ZnTi in P4/nmm by DFT-r2SCAN → energy of formation -0.18 eV/atom